Calculated properties

Q: What does PBEsol give for rhombohedral Ti$_{3}$Co$_{4}$Zn in R$\bar{3}$m?
A: The lowest zone-center optical phonon frequency (negative if imaginary) is 140.4 1/cm.

Task: estimate the PET-MAD-S 1.6 (machine-learned potential) result for ZrTiPd2Cu2Al2 in P-4m2 (remark: without LO-TO splitting).
Answer: ω$_{max}$(Γ) 313 1/cm

Task: estimate the HISS+SOC result for monoclinic TaAu$_{5}$ in C2/m (at 3 GPa).
Answer: calculated energy band gap 0.0 eV

Q: What does PBEsol give for rhombohedral Pb$_{4}$CdSTe$_{4}$ in R$\bar{3}$m (at 4 GPa)?
A: The calculated energy band gap is 0.2 eV.